crystal; case; method; remark; result
clean TiN(100); "reaction Ru(tmm)(CO)3 → Ru(tmm)(CO)2* + CO* (Ru(tmm)(CO)3 = tricarbonyl(trimethylenemethane)ruthenium) at a full inhibitor layer of butylsilane (bound by SiH3(nBu) → SiC4H11* + ½ H2; 5.6 per nm²), less one molecule per cell,, at a gas pressure of 10 Pa, in a 1.78 nm² simulation cell"; transition-state theory on optB88-vdW//r2SCAN+rVV10; "not checked against measurements; an unconfirmed saddle; with estimated vibrations"; "Arrhenius activation energy for reaction from the adsorbed state (250 °C) 1.94 eV; log10 k_fwd (k_fwd in s⁻¹, adsorbed reactant) at 250 °C -7.4; log10 of the reverse rate constant in s⁻¹ at 250 °C 9.6; log10 of the forward rate per site in s⁻¹ at 250 °C, ignoring the reverse reaction -15.0"
clean Ru(0001); "reaction C6H9* + H2 → BuCCH + H* at a full inhibitor layer of 1-hexyne (bound by BuCCH → C6H9* + ½ H2; 6.3 per nm²), at a gas pressure of 10 Pa, in a 1.57 nm² simulation cell"; transition-state theory on r2SCAN+rVV10; "this method missed its lab check on layers' densities and losses; a higher saddle may lie on the way; a lower path may exist"; "Arrhenius activation energy for reaction from the adsorbed state (250 °C) 1.28 eV; log10(A / s⁻¹) for the reaction from the adsorbed state at 250 °C 9.7; log10 k_fwd (k_fwd in s⁻¹, adsorbed reactant) at 250 °C -2.7; log10 of the reverse rate constant in s⁻¹ at 250 °C -0.9; log10 of the reaction probability per surface collision at 250 °C -14.8"
amorphous SiO2 with 4.1 OH per 100 Å² of surface; "reaction O-H* + MoO2Cl2 → O-MoO2Cl* + HCl at a full inhibitor layer of phenol (bound by phenol + OH* → C6H5O* + H2O; 4.1 per nm²), less one molecule per cell,, at a gas pressure of 10 Pa, in a 1.45 nm² simulation cell"; transition-state theory on rev-vdW-DF2//r2SCAN+rVV10; "not checked against measurements; one patch of a glass that a learned potential made; the slab has a lower form; with estimated vibrations"; "Arrhenius activation energy for reaction from the adsorbed state (400 °C) 1.42 eV; log10 k_fwd (k_fwd in s⁻¹, adsorbed reactant) at 400 °C 1.0; log10 of the reverse rate constant in s⁻¹ at 400 °C 11.8; log10 of the reaction probability per surface collision at 400 °C -13.3"
bare Cu(111); "reaction RuCpEt(CO)2 → Ru(C5H5)Et(CO)* + CO* (RuCpEt(CO)2 = dicarbonyl(cyclopentadienyl)(ethyl)ruthenium) at a full inhibitor layer of butanethiol (bound by BuSH → C4H9S* + ½ H2; 6.1 per nm²), less one molecule per cell,, 1.48 nm² cell, gas at 10 Pa"; transition-state theory on r2SCAN+rVV10; "not checked against measurements; with estimated vibrations"; "Arrhenius activation energy for reaction from the adsorbed state (250 °C) 2.65 eV; log10(A / s⁻¹) for the reaction from the adsorbed state at 250 °C 12.2; log10 k_fwd (k_fwd in s⁻¹, adsorbed reactant) at 250 °C -13.3; log10 of the reverse rate constant in s⁻¹ at 250 °C 10.6; log10 of the forward rate per site in s⁻¹ at 250 °C, ignoring the reverse reaction -23.1"
bare Pt(111); "reaction [C6H7N]* + Ru(tmm)(CO)3 → [C6H7N]Ru(tmm)(CO)2* + CO (Ru(tmm)(CO)3 = tricarbonyl(trimethylenemethane)ruthenium) at a full inhibitor layer of aniline (bound by aniline → aniline*; 1.8 per nm²), 1.67 nm² cell, gas at 10 Pa"; transition-state theory on rev-vdW-DF2//r2SCAN+rVV10; "not checked against measurements; a spectator ligand has slipped on or left its metal; an unconfirmed saddle; with estimated vibrations"; "Arrhenius activation energy for reaction from the adsorbed state (250 °C) 0.51 eV; log10 k_fwd (k_fwd in s⁻¹, adsorbed reactant) at 250 °C 6.9; log10 of the forward rate per site in s⁻¹ at 250 °C, ignoring the reverse reaction -2.2"
(0001) face of 4H-SiC with a single OH on every outermost silicon; "reaction Ru(PhEt)(Et-chd) → Ru(PhEt)* + Et-chd (with further changes of bonds; Ru(PhEt)(Et-chd) = (1-ethyl-1,4-cyclohexadiene)(ethylbenzene)ruthenium), at a gas pressure of 10 Pa, in a 0.98 nm² simulation cell"; transition-state theory on r2SCAN+rVV10; "this method missed its lab check on sticking probabilities; a lower path may exist; crowded by its periodic images; from a constrained structure, not a true saddle; on the hexagonally stacked one of this polytype's two terraces; with estimated vibrations"; "Arrhenius activation energy for reaction from the adsorbed state (250 °C) 2.70 eV; log10(A / s⁻¹) for the reaction from the adsorbed state at 250 °C 12.8; log10 k_fwd (k_fwd in s⁻¹, adsorbed reactant) at 250 °C -13.2"
amorphous HfO2 with 6.7 OH per 100 Å² of surface; "reaction C6H9* + H2O → BuCCH + OH* at a full inhibitor layer of 1-hexyne (bound by BuCCH + OH* → C6H9* + H2O; 5.0 per nm²), at a gas pressure of 10 Pa, in a 1.19 nm² simulation cell"; transition-state theory on rev-vdW-DF2//r2SCAN+rVV10; "r2SCAN+rVV10 missed its lab check on layers' densities and losses; one patch of a glass that a learned potential made; other bonds change too; the reference surface relaxed to a lower form"; "Arrhenius activation energy for reaction from the adsorbed state (250 °C) 0.51 eV; log10 k_fwd (k_fwd in s⁻¹, adsorbed reactant) at 250 °C 8.4; log10 of the reverse rate constant in s⁻¹ at 250 °C 4.6; log10 of the reaction probability per surface collision at 250 °C -1.5"
W(110)-(2×1)-O (0.5 ML, threefold hollow sites); "reaction [C6H6N]* + HfCl4 → Cl* + [C6H6N]HfCl3 at a full inhibitor layer of aniline (bound by aniline → C6H6N* + ½ H2; 3.5 per nm²), at a gas pressure of 10 Pa, in a 1.70 nm² simulation cell"; transition-state theory on rev-vdW-DF2//r2SCAN+rVV10; "not checked against measurements; from a constrained structure, not a true saddle; the top may be a constrained point on the way into the layer; with estimated vibrations"; "Arrhenius activation energy for reaction from the adsorbed state (250 °C) 1.61 eV; log10 k_fwd (k_fwd in s⁻¹, adsorbed reactant) at 250 °C -2.8; log10 of the reaction probability per surface collision at 250 °C -17.1"
OH/H-terminated Si0.5Ge0.5(100) (Si-OH and Ge-H on every dimer, alternating from side to side along the row); reaction Ge-H* + Ru(tmm)(CO)3 → Ge-Ru(CO)3(tmm·H)* (Ru(tmm)(CO)3 = tricarbonyl(trimethylenemethane)ruthenium), at a gas pressure of 10 Pa, in a 1.22 nm² simulation cell; transition-state theory on r2SCAN+rVV10; "this method missed its lab check on sticking probabilities; one random arrangement of the alloy"; "Arrhenius activation energy for reaction from the adsorbed state (250 °C) 1.67 eV; log10(A / s⁻¹) for the reaction from the adsorbed state at 250 °C 12.8; log10 k_fwd (k_fwd in s⁻¹, adsorbed reactant) at 250 °C -3.3; log10 of the reverse rate constant in s⁻¹ at 250 °C -5.5; log10 of the reaction probability per surface collision at 250 °C -15.9"
clean Co(0001); "reaction Hf(NEtMe)4 → C12H31HfN4* + H* (by C-H scission; Hf(NEtMe)4 = tetrakis(ethylmethylamido)hafnium), at a gas pressure of 10 Pa, in a 1.47 nm² simulation cell"; transition-state theory on rev-vdW-DF2//r2SCAN+rVV10; "this method missed its lab check on sticking probabilities; with estimated vibrations"; "Arrhenius activation energy for reaction from the adsorbed state (250 °C) 0.39 eV; log10 k_fwd (k_fwd in s⁻¹, adsorbed reactant) at 250 °C 11.2; log10 of the reverse rate constant in s⁻¹ at 250 °C 6.1; log10 of the reaction probability per surface collision at 250 °C 0.0"
amorphous Al2O3 with 7.2 OH per nm²; "reaction O-H* + MoO2(acac)2 → O-MoO2(acac)* + Hacac (MoO2(acac)2 = bis(acetylacetonato)dioxomolybdenum) at a full inhibitor layer of acetic acid (bound by AcOH + OH* → C2H3O2* + H2O; 5.4 per nm²), less one molecule per cell,, 1.11 nm² cell, gas at 10 Pa"; transition-state theory on HSE06-D3(BJ)//r2SCAN+rVV10; "not checked against measurements; one patch of a glass that a learned potential made; the inhibitors move aside, over an unknown barrier; the reference layer relaxed to a lower form; the slab has a lower form; with estimated vibrations"; "Arrhenius activation energy for reaction from the adsorbed state (250 °C) 2.55 eV; log10 k_fwd (k_fwd in s⁻¹, adsorbed reactant) at 250 °C -14.4; log10 of the reverse rate constant in s⁻¹ at 250 °C 8.3; log10 of the reaction probability per surface collision at 250 °C -22.4"
bare C54-TiSi2(001); "reaction C5H13O2Si* + H2O → C5H14O2Si + OH* at a full inhibitor layer of trimethoxy(propyl)silane (bound by Si(nPr)(OMe)3 → SiC5H13O2* + CH3O*; 1.3 per nm²), 1.57 nm² cell, gas at 10 Pa"; transition-state theory on rev-vdW-DF2//r2SCAN+rVV10; "r2SCAN+rVV10 missed its lab check on layers' densities and losses; the slab has a lower form"; "Arrhenius activation energy for reaction from the adsorbed state (250 °C) 0.51 eV; log10 k_fwd (k_fwd in s⁻¹, adsorbed reactant) at 250 °C 7.5; log10 of the reverse rate constant in s⁻¹ at 250 °C 6.4; E_a,des of the gaseous product at 250 °C (Arrhenius) 1.28 eV; log10 of the desorption rate constant of the gaseous product in s⁻¹ at 250 °C 8.3; log10 of the reaction probability per surface collision at 250 °C -1.5"